Simulation summary

CsGeI₃ (R3m) by r2SCAN → crystal density 4.36 g/cm3, energy above the lowest-energy combination of other phases -16 meV per atom, cohesive energy E_c 2.59 eV atom⁻¹
Na3GdO3 (Pm-3m) by HSE06 → calculated minimum direct energy gap 2.66 eV, crystal density 4.39 g/cm3
Sr₂AsF (I-42d) by r2SCAN → volume 26.4 Å³ per atom
BaAlSi5O2N7 (P1) by r2SCAN → formation energy per atom -1.78 eV atom⁻¹
SrBiVO₅ (P-1) by r2SCAN → formation energy per atom -2.53 eV atom⁻¹
KCoPdF₆ (P1) by r2SCAN+U → volume 14.5 Å³ per atom
VTcI₆ (R3) by r2SCAN+rVV10 → formation energy per atom -0.48 eV atom⁻¹
Cs₃RbI₄ (Pm-3m) by r2SCAN+rVV10 → magnetic moment 0.00 μB/atom